Within PET-MAD-S 1.6 (machine-learned potential), ZnHgAs$_2$P$_2$ in #5 (C2 order with 83% unlike pairs) is found to have a ΔE relative to the C2 ordered structure (67% unlike pairs) of 19.65 meV/atom.